DFT results

Formula & Case & Method & Remark & Result \\
\hline
hydroxylated monoclinic ZrO2(-111), with 4.5 bridging OH per nm² & reaction O-H* + HfCl4 → O-HfCl3* + HCl at a full inhibitor layer of butanal (bound by butanal + H* → C4H9O*; 3.0 per nm²), 1.33 nm² cell, gas at 10 Pa & transition-state theory on ωB97M-V//r2SCAN+rVV10 & not checked against measurements; a lower path may exist; from a constrained structure, not a true saddle; other bonds change too; the top may be a constrained point on the way into the layer; with estimated vibrations & log10 of the net rate per site in s⁻¹, ignoring competing reactions (150 °C) -5.9; log10 of the net rate per site in s⁻¹, ignoring competing reactions (250 °C) -2.2; log10 of the net rate per site in s⁻¹, ignoring competing reactions (350 °C) 0.2 \\
Si(100)-(2×1):H with one H per dimer atom & reaction Si-H* + Mo(cht)(CO)3 → Si-Mo(CO)3(cht·H)* (Mo(cht)(CO)3 = tricarbonyl(cycloheptatriene)molybdenum), cell footprint 1.18 nm², gas pressure set to 10 Pa & transition-state theory on r2SCAN+rVV10 & this method missed its lab check on sticking probabilities; the product can fall back, so it assumes a further step that takes 1 s & log10 of the net rate per site in s⁻¹, ignoring competing reactions (150 °C) -13.0; log10 of the net rate per site in s⁻¹, ignoring competing reactions (250 °C) -13.3; log10 of the net rate per site in s⁻¹, ignoring competing reactions (350 °C) -13.5; log10 of the net rate per site in s⁻¹, ignoring competing reactions (450 °C) -13.6 \\
Cu (111), bare & reaction RuCp2 → C10H9Ru* + H* (by C-H scission; RuCp2 = bis(cyclopentadienyl)ruthenium) at a full inhibitor layer of aniline (bound by aniline → C6H6N* + ½ H2; 5.4 per nm²), less one molecule per cell,, cell footprint 1.48 nm², gas pressure set to 10 Pa & transition-state theory on rev-vdW-DF2//r2SCAN+rVV10 & not checked against measurements; a higher saddle may lie on the way; assumes that the H is carried off; with estimated vibrations & log10 of the net rate per site in s⁻¹, ignoring competing reactions (150 °C) -36.2; log10 of the net rate per site in s⁻¹, ignoring competing reactions (250 °C) -29.2; log10 of the net rate per site in s⁻¹, ignoring competing reactions (350 °C) -24.4 \\
OH-covered wurtzite CoO(0001) (5.7 bridging OH/nm²) as a model for the native oxide on Co & reaction O-H* + Hf(NMe2)4 → O-Hf(NMe2)3* + HNMe2 (Hf(NMe2)4 = tetrakis(dimethylamido)hafnium) at a full inhibitor layer of acetylacetone (enol) (bound by Hacac + OH* → C5H7O2* + H2O; 2.8 per nm²), cell footprint 1.40 nm², gas pressure set to 10 Pa & transition-state theory on HSE06-D3(BJ)//r2SCAN+rVV10 & not checked against measurements; from a constrained structure, not a true saddle; the true top may be higher; with estimated vibrations & log10 of the net rate per site in s⁻¹, ignoring competing reactions (150 °C) -18.8; log10 of the net rate per site in s⁻¹, ignoring competing reactions (250 °C) -16.3; log10 of the net rate per site in s⁻¹, ignoring competing reactions (350 °C) -14.5 \\
a-SiO2 (4.1 OH/nm²) & reaction [CHO2]* + MoO2Cl2 → Cl* + [CHO2]MoO2Cl at a full inhibitor layer of HCOOH (bound by HCOOH + OH* → CHO2* + H2O; 4.1 per nm²), cell footprint 1.45 nm², gas pressure set to 10 Pa & transition-state theory on HSE06-D3(BJ)//r2SCAN+rVV10 & not checked against measurements; an unconfirmed saddle; one patch of a glass that a learned potential made; the slab has a lower form; with estimated vibrations & log10 of the net rate per site in s⁻¹, ignoring competing reactions (250 °C) -10.9; log10 of the net rate per site in s⁻¹, ignoring competing reactions (400 °C) -8.5; log10 of the net rate per site in s⁻¹, ignoring competing reactions (550 °C) -7.0 \\
a-HfO2 (6.7 OH/nm²) & reaction O-H* + HfI4 → O-HfI3* + HI at a full inhibitor layer of butylphosphonic acid (bound by BuPO3H2 + OH* → PC4H10O3* + H2O; 3.3 per nm²), less one molecule per cell,, cell footprint 1.19 nm², gas pressure set to 10 Pa & transition-state theory on HSE06-D3(BJ)//r2SCAN+rVV10 & not checked against measurements; from a constrained structure, not a true saddle; one patch of a glass that a learned potential made; the products lie above the transition state; with estimated vibrations & log10 of the net rate per site in s⁻¹, ignoring competing reactions (150 °C) -1.1; log10 of the net rate per site in s⁻¹, ignoring competing reactions (250 °C) 1.9; log10 of the net rate per site in s⁻¹, ignoring competing reactions (350 °C) 3.6 \\
Ru (0001), bare & reaction HfI4 → HfI3* + I* at a full inhibitor layer of aniline (bound by aniline → C6H6N* + ½ H2; 1.9 per nm²), less one molecule per cell,, cell footprint 1.57 nm², gas pressure set to 10 Pa & transition-state theory on r2SCAN+rVV10 & not checked against measurements; other bonds change too; the product can fall back, so it assumes a further step that takes 1 s; with estimated vibrations & log10 of the net rate per site in s⁻¹, ignoring competing reactions (150 °C) 0.7; log10 of the net rate per site in s⁻¹, ignoring competing reactions (250 °C) 0.7; log10 of the net rate per site in s⁻¹, ignoring competing reactions (350 °C) 0.7 \\
amorphous WO3 with 4.1 × 10¹⁴ OH/cm² (model of W native oxide) & reaction O-[C3H9Si]* + HfCl4 → O-HfCl3* + [C3H9Si]Cl at a full inhibitor layer of (dimethylamino)trimethylsilane (bound by SiMe3(NMe2) + H* → SiC3H9* + C2H7N; 2.7 per nm²), less one molecule per cell,, cell footprint 1.46 nm², gas pressure set to 10 Pa & transition-state theory on HSE06-D3(BJ)//r2SCAN+rVV10 & not checked against measurements; one patch of a glass that a learned potential made; with estimated vibrations & log10 of the net rate per site in s⁻¹, ignoring competing reactions (150 °C) -14.7; log10 of the net rate per site in s⁻¹, ignoring competing reactions (250 °C) -11.1; log10 of the net rate per site in s⁻¹, ignoring competing reactions (350 °C) -9.4 \\